1. Ti2Ni2Rh2GaAl [P-4m2]: r2SCAN meta-GGA mean Bader charge (Ti) 1.44 e, mean Bader charge (Ni) -0.69 e, mean Bader charge (Rh) -1.61 e, mean Bader charge (Ga) 0.10 e, mean Bader charge (Al) 1.62 e